Formula	Symmetry	System	Theory	Remark	Result
Pd-Zn compound Pd₅Zn	No. 189	(101̄0) surface plane, 4.1 Å thick layer	r2SCAN+D3(BJ)	-	electronic DOS in a window of about ±0.2 eV centered on the Fermi energy 1.683 states/eV per atom
Y-Ti-Ir compound YTi₂Ir₂	No. 139	(100) surface plane, 4.2 Å thick layer	MVS	-	electronic DOS in a window of about ±0.2 eV centered on the Fermi energy 1.140 states/eV per atom
Fe-Co compound Fe₃Co₄	No. 139	(001) surface plane, 9.8 Å thick layer	r²SCAN	-	electronic DOS in a window of about ±0.2 eV centered on the Fermi energy 0.427 states/eV per atom; spin polarisation of the electronic states near the Fermi level -33.35 %; maximum local spin moment 2.896 μ_B
magnesium scandium boride (MgSc₂B₆)	No. 191	(101̄0) surface plane, 4.7 Å thick layer	mBEEF	-	electronic DOS in a window of about ±0.2 eV centered on the Fermi energy 0.492 states/eV per atom
ordered HfSb₀.₂₅As₀.₂₅P₀.₅	No. 187	(112̄0) surface plane, 3.7 Å thick layer	rev-vdW-DF2	-	electronic DOS in a window of about ±0.2 eV centered on the Fermi energy 0.506 states/eV per atom
TaW2Mo8	C2/m	(100) surface, 11.2 Å film	r²SCAN	-	electronic DOS in a window of about ±0.2 eV centered on the Fermi energy 0.710 states/eV per atom
BaFe2H6	-	(10-11) film, about 9 Å thick (on the ordered crystal's own axes), with Cl for the outermost H	HSE	doubtful: the cells may differ in a second way, such as a distortion that only some of them made, so their differences needn't come from the stated change	electronic DOS in a window of about ±0.2 eV centered on the Fermi energy 0.091 states/eV per atom; spin polarisation of the electronic states near the Fermi level -5.86 %; maximum local spin moment 2.723 μ_B
yttrium copper arsenide (YCu₄As₂)	No. 136	(100) surface plane, 3.7 Å thick layer	r²SCAN	-	electronic DOS in a window of about ±0.2 eV centered on the Fermi energy 0.442 states/eV per atom